Computed values

α-GaN, B_Ga-Va_Ga complex, charge 0, spin 3/2, about C1 symmetry, nucleus: Ga with 4 N at 1.92 to 1.99 Å, 3.62 Å from the atom with the most spin by r2SCAN on HSE06 geometries → e²qQ/h for ⁶⁹Ga 15.4 MHz, spin density integrated over the atom's Voronoi cell -0.007 electrons
methylated silica glass (SiCOH) with equal numbers of methyl groups and Si atoms (simulation cell Si₂₂C₂₂O₃₃H₆₆), one HCl molecule, at rest in the lowest-energy site of one cell, centered 1.41 Å from the nearest atom of the pristine glass, shortest contact H–O 1.78 Å by r2SCAN+rVV10 (remark: the glass is a bond-switching model) → highest harmonic vibrational wavenumber of the guest in the rigid glass 2500 1/cm, 2nd largest harmonic wavenumber of the guest species with the host immobilized 630 1/cm, ω_harm of the guest (3rd highest mode, fixed host) 460 1/cm, 4th highest harmonic eigenfrequency of the guest with the glass immobilised 130 1/cm, 5th highest harmonic eigenfrequency of the guest with the glass immobilised 80 1/cm, 6th highest harmonic eigenfrequency of the guest with the glass immobilised 60 1/cm
amorphous In-Ga-O with In:Ga = 1:1, Ga atom (bonded to 5 O; 2.33 Å from the defect) at interstitial H (charge -1; as a hydroxyl; nearest metals Ga at 2.3 Å, In at 2.5 Å, In at 2.7 Å, In at 2.7 Å and In at 2.9 Å) by r2SCAN (remark: not checked against measurements; a learned potential made the glass; metals trap two of the electrons, and in HSE06 such forms are almost never as stable as charge +1; without the cell's charged background, about 0.2 eV higher per unit of positive charge; with the core hole its sign may differ) → Ga 1s binding energy shift without final-state effects, relative to the Ga average in the defect-free film 0.24 eV, defect-induced initial-state shift in the Ga 1s binding energy of the same atom 0.01 eV
non-defect Ga-O bond near the interface of a-InGa₃Zn₂O₈ covered by a-Al₂O₃, 0.9 Å into the amorphous InGa3Zn2O8 from interface 2, total charge 0, reaction: Ga-O + H2O → Ga-OH + H-O by HSE06 (remark: one path at one site in one model; the reactants have a lower arrangement; not checked against measurements) → formation energy of the initial state from the neutral site and gas-phase H₂O 0.99 eV
cyclo[CCHCHCHCH]* ⟶ cyclo[CCCHCHCH]* + H* on RuAl(100) with Al termination by optB88-vdW//rev-vdW-DF2 (remark: not checked against measurements) → reaction energy E_rxn, non-interacting separate adsorbates -0.06 eV
subsurface O_i in MoSi₂(112) (tetragonal, Si termination), most stable subsurface site within 2.15 Å of the surface, 1.2 O per nm² by rev-vdW-DF2 → lowest of the three vibrational frequencies of O (host atoms fixed) 276 1/cm, O local vibrational mode (LVM) frequency, middle of three, host frozen 347 1/cm, highest of the three O normal-mode frequencies in a rigid host 530 1/cm
IrHCl₂(ads) → IrCl₂(ads) + H(ads) on the Ir(111) surface by harmonic transition-state theory on optB88-vdW//rev-vdW-DF2 (remark: the same calculation in rev-vdW-DF2 missed its lab check on barriers) → log10 of the rate constant of the forward reaction in s⁻¹ at 200 °C 9.5, log10 of the rate constant of the forward reaction in s⁻¹ at 300 °C 10.1, log10 of the rate constant of the forward reaction in s⁻¹ at 400 °C 10.6
bare a-InGaZnO₄, C atom (bonded to 2 C and N) of intact adsorbed aniline, adsorbed at an areal density of 0.86/nm² by HSE06 ΔSCF on r2SCAN+rVV10 geometries (remark: its lab check passed, but had no case like this; one small patch, and a learned potential made the glass) → C 1s core-electron binding energy (CEBE) from the adsorbate-free substrate's vacuum level on a scale anchored to one measured line 292.24 eV
Mo₃Si [Pm-3n], point defect Va_Si by LAK + defect scattering theory (remark: not checked against measurements) → residual resistivity increase per at.% of defects, dilute limit 7.19 μΩ cm per at.%
non-crystalline SiO₂ with 4.1 surface OH groups per square nanometer, reaction [C4H10O2Si]H* + MoCl5 → [C4H10O2Si]MoCl4* + HCl at a full inhibitor layer of butyltrihydroxysilane (bound by Si(nBu)(OH)3 + H* → SiC4H11O2* + H2O; 2.8 per nm²), less one molecule per cell,, 1.45 nm² periodic slab, gas held at 10 Pa by transition-state theory on rev-vdW-DF2//r2SCAN+rVV10 (remark: not checked against measurements; an unconfirmed saddle; one patch of a glass that a learned potential made; the separated products may be too high; the slab has a lower form; with estimated vibrations) → common logarithm of the net per-site reaction rate in s⁻¹ at 250 °C, competition from other reactions ignored 1.0, common logarithm of the net per-site reaction rate in s⁻¹ at 400 °C, competition from other reactions ignored 0.7, common logarithm of the net per-site reaction rate in s⁻¹ at 550 °C, competition from other reactions ignored 0.5
La on Mo's site in a stack of amorphous Al2O3 between Mo(110) electrodes with 6.2 more O per nm², in the electrode's outer plane at interface 1, at a site bonded to 6 Mo + 3 O, 8.9×10¹³ per cm² by HSE06 (remark: one site in one model) → charge state of the La atom by Bader charge partitioning 1.54 e
wurtzite AlN, Hᵢ-Nᵢ complex, q = -2, point group Cs by PBEsol at r2SCAN's lattice → average distance between the defect H and its 2 neighbouring Al atoms in a supercell of 72 lattice sites sampled at a single k-point 1.764 Å, bond length r(N–N) in the defect center (72-site supercell, one k point) 1.537 Å